Simulation summary

According to r²SCAN, Sc$_{3}$Sn$_{2}$ (space group P4/mbm) has a Fermi-level DOS including spin-orbit effects of 0.95 per eV per atom.
At the r²SCAN level, IrPd$_{3}$Pt$_{4}$ (space group I4/mmm) shows a Fermi-level DOS including spin-orbit effects of 1.45 per eV per atom.
According to r²SCAN, Ir2Zn3 (space group C2/m) has a Fermi-level DOS including spin-orbit effects of 0.44 per eV per atom and a binding energy per atom relative to free atoms (SOC included) of 3.62 eV atom⁻¹.
According to r²SCAN, FeRhSb$_{4}$ (space group P$\bar{1}$) has a Fermi-level DOS including spin-orbit effects of 0.45 per eV per atom.
At the r²SCAN level, SrIrPtAl2 (space group P4/nmm) shows a Fermi-level DOS including spin-orbit effects of 0.37 per eV per atom.
At the r²SCAN level, B2 TaRu (space group Pm$\bar{3}$m) shows a Fermi-level DOS including spin-orbit effects of 1.02 per eV per atom and a binding energy per atom relative to free atoms (SOC included) of 7.15 eV atom⁻¹.
According to r²SCAN, Hf$_{6}$SnBi (space group Pm$\bar{3}$) has a Fermi-level DOS including spin-orbit effects of 1.21 per eV per atom.
At the r²SCAN level, Hf3ZrSb2P2 (space group P3m1) shows a Fermi-level DOS including spin-orbit effects of 0.22 per eV per atom.